Calculated properties

m-HfO2, (Vac(O)–Vac(O)) defect complex, on the O site with 4 Hf neighbours at a mean 2.20 Å and the O site with 3 Hf neighbours at a mean 2.08 Å, net spin 1 μB at charge +1 and 0 μB at charge 0; HISS + one-dimensional multiphonon theory with HSE06 coupling (remark: other routes probably dominate; depends on where the coupling is taken; such values missed their lab check badly, and real capture can be far faster); σn(T = 300 K) for direct multiphonon capture of an electron at a defect of charge +1 7.7e-18 cm²
zinc-blende SiC, Au(Si), net spin 2 μB at charge +1 and 3 μB at charge 0; r2SCAN + one-dimensional multiphonon theory with HSE06 coupling (remark: from an extrapolated curve; such values missed their lab check badly, and real capture can be far faster); direct MPE hole capture cross section at 300 K (initial charge 0) 1.5e-15 cm²
monoclinic ZrO2 in P21/c, interstitial C, net spin 1 μB at charge +3 and 0 μB at charge +2, in a metastable form at charge +2; r2SCAN + one-dimensional multiphonon theory with HSE06 coupling (remark: one charge is never the lowest (negative U); the host also self-traps holes; from an extrapolated curve; the repulsion is overstated; such values missed their lab check badly, and real capture can be far faster); direct MPE hole capture cross section at 300 K (initial charge +2) 4.7e-19 cm²
CaF2 in Fm-3m, La on Ca's site, net spin 1 μB at charge 0 and 0 μB at charge -1, in a metastable form at charge -1; DD-r2SCAN + one-dimensional multiphonon theory with HSE06 coupling (remark: a lower electronic state was found; such values missed their lab check badly, and real capture can be far faster); σn(T = 300 K) for direct multiphonon capture of an electron at a defect of charge 0 4.4e-15 cm²
bixbyite In2O3, Co(In), on the In site with 6 O neighbours at a mean 2.18 Å, net spin 4 μB at charge 0 and 3 μB at charge -1; HISS + one-dimensional multiphonon theory with HSE06 coupling (remark: the carrier changes its orbital on the way; a real capture probably passes through an excited state; the host also self-traps holes; from an extrapolated curve; other routes probably dominate; such values missed their lab check badly, and real capture can be far faster); direct MPE hole capture cross section at 300 K (initial charge -1) 4.3e-16 cm²
rutile (TiO2), Pd(Ti), net spin 0 μB at charge 0 and 1 μB at charge -1; HSE06 + one-dimensional multiphonon theory (remark: depends on the cell's size; the host also self-traps holes; other routes probably dominate; such values missed their lab check badly, and real capture can be far faster); direct MPE hole capture cross section at 300 K (initial charge -1) 1.2e-20 cm²; direct MPE hole capture cross section at 150 K (initial charge -1) 9.9e-21 cm²; direct MPE hole capture cross section at 450 K (initial charge -1) 1.9e-20 cm²; nonradiative hole capture coefficient at 300 K, direct multiphonon emission, for a centre initially in charge state -1 8.9e-14 cm³/s; activation energy of the hole capture cross section near 300 K for charge state -1 0.02 eV
diamond (C), (As(C)–Vac(C)) defect complex, net spin 1 μB at charge 0 and 0 μB at charge -1; HISS + one-dimensional multiphonon theory with HSE06 coupling (remark: the carrier changes its orbital on the way; from an extrapolated curve; other routes probably dominate; such values missed their lab check badly, and real capture can be far faster); direct MPE hole capture cross section at 300 K (initial charge -1) 7e-24 cm²
rutile GeO2 in P42/mnm, Cd on Ge's site, net spin 1 μB at charge -1 and 0 μB at charge -2; DD-r2SCAN + one-dimensional multiphonon theory with HSE06 coupling (remark: from an extrapolated curve; other routes probably dominate; such values missed their lab check badly, and real capture can be far faster); direct MPE hole capture cross section at 300 K (initial charge -2) 5.4e-23 cm²